At the ωB97X-D3(BJ) level, the gas-phase ligand exchange WH3Cl3 + AlH3 → WH4Cl2 + AlH2Cl shows a W–H internuclear separation for the new bond in the first-listed product of 1.67 angstrom, a MBO of the newly formed W–H bond in product 1 of 0.90, a Hirshfeld stockholder charge on the first product's tungsten atom of 0.42 e, a newly formed Al–Cl bond distance in product 2 of 2.10 angstrom, an Al–Cl Mayer bond order in the second product (new bond) of 1.18 and a Hirshfeld charge on Al in the second product of 0.52 e. At the ωB97X-D3(BJ) level, the vapor-phase ligand metathesis of WHF5 with SiH4 giving WH2F4 and SiH3F shows a W–H internuclear separation for the new bond in the first-listed product of 1.67 angstrom, a MBO of the newly formed W–H bond in product 1 of 0.94, a Hirshfeld stockholder charge on the first product's tungsten atom of 0.83 e, a newly formed Si–F bond distance in product 2 of 1.61 angstrom, a Si–F Mayer bond order in the second product (new bond) of 1.06 and a Hirshfeld charge on Si in the second product of 0.43 e.